Si2GeO6 in C222, biaxially strained by +2% in the (001) plane; DFT-LDA (remark: doubtful); reciprocal of the direction-averaged inverse hole effective mass 2.748 m_e
AlGaInAs3 in Cm, -1% strain applied along the [001] axis; GGA-PBEsol; reciprocal of the direction-averaged inverse hole effective mass 0.098 m_e; energy difference ΔE with respect to the unstrained lattice 0.503 meV atom⁻¹; uniaxial tensile stress (negative in compression) -0.630 GPa